Computed values

| Compound | Space group | Functional | Remark | net magnetic moment μ [μ_B/atom] |
|---|---|---|---|---|
| SrMg2Sb2 | P-3m1, trigonal | r2SCAN+rVV10 | - | 0.00 |
| CaTe3O8 | P42/m, tetragonal | r2SCAN+rVV10 | - | 0.00 |
| Ti4AlC3 | P63/mmc, hexagonal | r²SCAN | - | 0.00 |
| Lu2MgTe4 | Fd-3m | r²SCAN | - | 0.00 |
| Sc4Bi3Se | P-6m2 | r2SCAN+rVV10 | - | 0.00 |
| Rb2BaO2 | Pbcn | PBE0 | - | 0.00 |
| Ba2Sc2O5 | Pbam, orthorhombic | r²SCAN | - | 0.00 |
| Na2CoGeO4 | Pc, monoclinic | r2SCAN+U | the magnetic order is undecided | 0.38 |
| TbTiO3F | P21/c | HSEsol | 4f moments left out | 0.00 |
| Li4Zn3Ga | P-4m2, tetragonal | r²SCAN | - | 0.00 |
| Y6MnTe2 | P-62m, hexagonal | r²SCAN | - | 0.07 |
| K2CoO2 | P21/c, monoclinic | r2SCAN+U | - | 0.00 |
| Li8TaO6 | P-1, triclinic | r²SCAN | - | 0.00 |
| TaNi3Pt4 | I4/mmm, tetragonal | r²SCAN | the magnetic order is undecided | 0.00 |
| LaIr2Ge2 | P4/nmm, tetragonal | r²SCAN | - | 0.00 |
| VRh3 | Pm-3m | r²SCAN | - | 0.00 |
| tetragonal zircon bismuth vanadate | I41/amd, tetragonal | r2SCAN+rVV10 | - | 0.00 |
| Sr7In3O2 | Cmmm, orthorhombic | r²SCAN | the magnetic order is undecided | 0.02 |
| NbNiSi | Pnma, orthorhombic | r²SCAN | - | 0.00 |
| Ho3AsS2 | Immm, orthorhombic | r²SCAN | 4f moments left out | 0.00 |
| Ba3Mn2O8 | R-3m | r²SCAN | - | 0.00 |
| AuPS4 | P-1, triclinic | rev-vdW-DF2 | - | 0.00 |
| YNi2Ga5 | Immm, orthorhombic | r²SCAN | - | 0.00 |
| La3Bi2Te | C2/m, monoclinic | r²SCAN | - | 0.00 |